DFT results

Ta2V4CN2 (#5) by r2SCAN+SOC => atomic volume 12 Å³/atom
ScAgS2 (P-3m1) by PET-OMAD-S (machine-learned potential) (remark: without LO-TO splitting) => highest optical phonon frequency at Γ 320 1/cm